Simulation summary

With Tersoff (force field), we obtain for ordered Si0.5Ge0.5 (P3m1) (+3.6% axial strain in the [11-20] direction) a lowest optical phonon at the zone centre (negative if imaginary) of 76.01 cm⁻¹.

Calculations on CuPt-ordered Ga0.5Al0.5As (R3m) (-2.25% axial strain in the [0001] direction) with GFN1-xTB (tight binding) yield a volume of 23 Å³ per atom.

Calculations on Ag5AsBr2 (R-3m) (at a pressure of 0.5 GPa) with GGA-PBEsol yield a volume of 22 Å³ per atom.

Calculations on PbCo2ZrO6 (P4/mmm) with GGA-PBE (remark: doubtful) yield a largest spin moment on one atom of 0.224 μB.

Calculations on a two-dimensional crystal of BiCl3 (bismuth trichloride) (uniaxially strained in-plane by +1.6%, normal to a shortest lattice vector, remaining dimensions unchanged) with revPBE yield a mean electron effective mass of 0.86 electron masses.

With PW91, we obtain for MgSc2O4 (Fd-3m) a calculated smallest direct gap of 3.833 eV.

Calculations on In2As2AlP5 (R3m) with GGA-PBEsol yield a density of states within about 0.2 eV of the Fermi level of 0.143 states/eV per atom.

Calculations on AuCu3Sn4 (C2/m) ([010], [100] shear strain component = +1.5%) with GGA-PBEsol yield a density of states within about 0.2 eV of the Fermi level of 0.317 states/eV per atom and an energy relative to the unstrained cell of 0.485 meV/atom.